- AuGaSe2 [No. 122], at the lattice parameters of AgGaSe2: DFT-r2SCAN (remark: without LO-TO splitting) highest Γ-point phonon frequency 230 1/cm
- S3SnSr [No. 167], at the lattice parameters of BaSnS3: SevenNet-0 (machine-learned potential) (remark: without LO-TO splitting) highest Γ-point phonon frequency 298 1/cm
- wurtzite MgSe [No. 186], biaxial ε_∥ = +1%, (0001) plane: r²SCAN+D3(BJ)-ATM (remark: without LO-TO splitting) highest Γ-point phonon frequency 294 1/cm
- AlCHf2 [No. 166]: DFT-PBEsol (remark: without LO-TO splitting) highest Γ-point phonon frequency 613 1/cm
- Hg2SnTe4Zn [No. 25]: DFT-r2SCAN (remark: without LO-TO splitting) highest Γ-point phonon frequency 194 1/cm
- CrAu2 [P63/mmc]: SevenNet-l3i5 (machine-learned potential) (remark: not the ground state; doubtful: it relaxed to a cell whose proportions differ from the given one's by over 8%; without LO-TO splitting) highest Γ-point phonon frequency 273 1/cm
- Nb2AuC [R-3m]: MACE-MPA-0 (machine-learned potential) (remark: without LO-TO splitting) highest Γ-point phonon frequency 453 1/cm
- CCuNTe [No. 186]: DFT-r2SCAN (remark: without LO-TO splitting) highest Γ-point phonon frequency 2210 1/cm
- ordered In0.5Ga0.5Sb [No. 10]: PET-MAD-S 1.6 (machine-learned potential) (remark: doubtful; without LO-TO splitting) highest Γ-point phonon frequency 138 1/cm
- Cd3MoN4 [No. 31]: DFT-PBEsol (remark: without LO-TO splitting) highest Γ-point phonon frequency 836 1/cm
- ordered Ga0.5In0.5As0.5Sb0.5 [No. 156], biaxial ε_∥ = -0.75%, (11-20) plane: PET-MAD-S 1.6 (machine-learned potential) (remark: without LO-TO splitting) highest Γ-point phonon frequency 265 1/cm
- AgTe2Y [No. 113]: DFT-r2SCAN (remark: without LO-TO splitting) highest Γ-point phonon frequency 157 1/cm
- Zr2Zn3In [Pmm2]: DFT-HSE06 (remark: without LO-TO splitting) highest Γ-point phonon frequency 236 1/cm
- CNNa [No. 62]: DFT-r2SCAN (remark: without LO-TO splitting) highest Γ-point phonon frequency 2160 1/cm
- Mo2GeSi3 [Cm]: MACE-MPA-0 (machine-learned potential) (remark: without LO-TO splitting) highest Γ-point phonon frequency 376 1/cm
- HfS4Se2V2 [No. 164]: r²SCAN+rVV10 (remark: without LO-TO splitting) highest Γ-point phonon frequency 357 1/cm
- Mg3Be3Se4Te2 [P3m1]: DFT-PBEsol (remark: without LO-TO splitting) highest Γ-point phonon frequency 538 1/cm
- Ba2GeO4 [No. 139], +2% [001] uniaxial strain: DFT-r2SCAN (remark: without LO-TO splitting) highest Γ-point phonon frequency 513 1/cm
- BeCd3Se4 [I-42m], on the lattice of BeZn3Se4: PET-MAD-S 1.6 (machine-learned potential) (remark: without LO-TO splitting) highest Γ-point phonon frequency 607 1/cm
- TaSi2 [Cmcm], on the lattice of HfSi2: DFT-HSE06 (remark: without LO-TO splitting) highest Γ-point phonon frequency 374 1/cm
- CdMoN2 [No. 186]: DFT-PBEsol (remark: without LO-TO splitting) highest Γ-point phonon frequency 729 1/cm
- Cl2I4Rb2Zr [No. 12]: DFT-HSE06 (remark: without LO-TO splitting) highest Γ-point phonon frequency 306 1/cm
- Ga2Al3Sb5 [R3m]: DFT-PBEsol (remark: without LO-TO splitting) highest Γ-point phonon frequency 324 1/cm
- ordered Cs0.5K0.5CaAs [No. 99]: PET-OMAD-S+D3(BJ) (machine-learned potential) (remark: without LO-TO splitting) highest Γ-point phonon frequency 236 1/cm